{"compound": "YHO", "space_group": "Pnma", "method": "r²SCAN+D4", "V/N [Å^3/atom]": 12.4}